DFT results

Compound & Symmetry & System & Theory & Remark & Result \\
\hline
Si$_7$C$_3$ & R3m & under biaxial strain of -0.75% in the (0001) plane & DFT-PBE & - & mean atomic volume 13 A^3/atom \\
K2Te3 & Pnma & - & BLYP & doubtful: the k-points may have missed a band edge, or a crossing of bands & computed E$_{gap}$ 0.8 eV \\
ordered HfS$_{1.25}$Se$_{0.75}$ & - & free-standing 2D crystal & DFT-PBEsol & - & ionization energy 5.9 eV \\
Ga$_7$BP$_8$ & Pm & cell parameters taken from Ga$_7$BAs$_8$ & DFT-r2SCAN & without LO-TO splitting & highest phonon wavenumber at q = 0 (without LO–TO splitting) 521 cm⁻¹ \\
Zr3SiO8 & Pmmm & - & SevenNet-l3i5 (machine-learned potential) & - & mean atomic volume 11 A^3/atom \\
TiMoN & P3m1 & - & DFT (LDA) & - & mean atomic volume 12 A^3/atom \\
ordered Al$_{0.625}$In$_{0.125}$Ga$_{0.25}$Sb$_{0.25}$As$_{0.75}$ & Pm & uniaxial [010] strain of +2% & PBE+rVV10L & - & effective mass of electrons 0.06 m_0 \\
Sc$_2$GaN$_3$ & P$\bar{3}$m1 & uniaxial [11$\bar{2}$0] strain of -1.6% & DFT-PBEsol & - & minimum optical phonon frequency ω$_{min}$ at the Γ point (imaginary modes negative) 101.0 cm⁻¹ \\
ordered Ba$_{0.5}$Ca$_{0.5}$NbO$_3$ & P4/mmm & - & MACE-MPA-0 (machine-learned potential) & without LO-TO splitting & highest phonon wavenumber at q = 0 (without LO–TO splitting) 620 cm⁻¹ \\
Ge2InGaTe5 & P3m1 & -2% biaxial strain in the (0001) plane & rev-vdW-DF2 & - & out-of-plane strain ε$_⊥$ for the (0001) orientation 2.112 % \\
InAlAsSb & R3m & at 0.5 GPa & DFT-PBE & - & relative volume change -1.003 % \\
HfSnS$_4$ & P$\bar{3}$m1 & at 0.5 GPa & GLLB-SC & - & effective mass of electrons 0.47 m_0 \\